{"compound": "SrSCl (20-1) surface", "space_group": "C2/m", "method": "r²SCAN+U", "surface energy σ [J/m²]": 0.03}